We ran r2SCAN on HSE06 geometries on a $\mathrm{Al_{Sn}}$ center in rutile tin dioxide (charge 0, spin 1/2, about C2v symmetry, nucleus: Sn with 6 O at 2.06 to 2.11 Å, 4.8 Å from the atom with the most spin) (remark: the isotropic part lacks core polarization) and found that its ¹¹⁹Sn isotropic hyperfine parameter is 15.9 MHz and its ¹¹⁹Sn dipolar hyperfine coupling T (A∥ = a$_{iso}$ + 2T) is 0.46 MHz.
When the aqueous cleavage of the Ge-Ge bond of Ge(GeH3)(OH)2-GeH3 (a cluster model of germanium) by HCl (3 further explicit waters, etchant at 1 mol/L, its parts already together, direct path with no adduct) is calculated with LC-ωPBE-D3(BJ)/SMD//B3LYP-D4 (remark: this method missed its lab check), the ΔG of the reactant complex vs. separated reactants (25 °C) is 3.9 kJ/mol, the Gibbs free energy change from the isolated reactants to the first transition state, where the germanium–chlorine bond forms and the germanium–germanium bond breaks, at 25 °C is 141.3 kJ/mol, the free energy at 25 °C of the bond-cleaved intermediate with a new group on the centre, relative to the isolated reactants is 134.8 kJ/mol and the G$_{rel}$ of the product complex (25 °C, reference: infinitely separated reactants) is -12.4 kJ/mol.
We ran transition-state theory on HSE06-D3(BJ)//r2SCAN+rVV10 on the reaction O-[C4H12NSi]* + Hf(NMe2)4 → O-Hf(NMe2)3* + [C4H12NSi]NMe2 (Hf(NMe2)4 = tetrakis(dimethylamido)hafnium) at a full inhibitor layer of bis(dimethylamino)dimethylsilane (bound by SiMe2(NMe2)2 + H* → SiC4H12N* + C2H7N; 2.0 per nm²) on beta-Si$_{3}$N$_{4}$ (0001) with 6.0 OH and 6.0 NH groups per nm² (surface cell area 1.50 nm², p = 10 Pa) (remark: not checked against measurements; from a constrained structure, not a true saddle; the slab has a lower form; with estimated vibrations) and found that its log10(k/s⁻¹) from the adsorbed state at 250 °C is -23.0.
We ran scalar-relativistic r2SCAN on an isolated neutral Cl–Ca atom pair (b = 0 trajectory on the lowest electronic state found, as a function of relative translational energy) (remark: not checked against measurements) and found that its minimum internuclear distance at a collision energy of 1 eV is 1.745 Å, its minimum internuclear distance at a collision energy of 3 eV is 1.676 Å, its minimum internuclear distance at a collision energy of 10 eV is 1.513 Å, its minimum internuclear distance at a collision energy of 30 eV is 1.269 Å, its minimum internuclear distance at a collision energy of 100 eV is 0.959 Å and its minimum internuclear distance at a collision energy of 300 eV is 0.712 Å.
We ran HSE06//r2SCAN+rVV10 on Si(111):H, one H on each top Si atom, after substituting F for 5.2 H per nm² (surface unit cell of 1.15 nm²) (remark: r2SCAN+rVV10 missed its lab check on level shifts) and found that its valence band edge of the top half of the slab, referenced to the vacuum level is -6.42 eV and its conduction band minimum of the slab's upper half relative to vacuum is -4.77 eV.
We ran LDA on r2SCAN geometries on the coherent twin boundary on (111) in cubic copper in Fm$\bar{3}$m, no. 225 (remark: not checked against measurements) and found that its planar fault energy is 23.8 mJ/m².
We ran HSE06 ΔSCF on r2SCAN+rVV10 geometries on a surface Al atom (bonded to 3 O, and to O of the adsorbate; 0.3 Å above the adsorbate-free surface's top heavy atom) beside intact adsorbed SiMe3(OMe) on clean α-Al$_{2}$O$_{3}$(0001) slab (adsorbate coverage of 0.73 per nm²) (remark: its lab check passed, but had no case like this; its calibration, in a metal, may not carry over; at best metastable, as a reacted form is lower) and found that its binding energy E$_{b}$ of the aluminum 2p3/2 level with respect to the vacuum level of the surface without adsorbates (calibrated to one measured line) is 78.38 eV.
We ran ωB97M-V/SMD//B3LYP-D4 on the first Si-N cleavage intermediate (silicon nitride cluster model SiF$_{3}$-N(SiH$_{3}$)$_{2}$, etching species OH⁻, aqueous) (3 further explicit waters, etchant at 1 mol/L, associative path; at this point: adduct) and found that its Wiberg bond index (WBI) for the Si-N bond to the departing group is 0.70, its intrinsic atomic orbital partial charge on the central silicon atom is 1.95 e, its partial charge on the leaving nitrogen from intrinsic atomic orbital analysis is -1.33 e and its Si-O WBO (newly formed bond) is 0.70.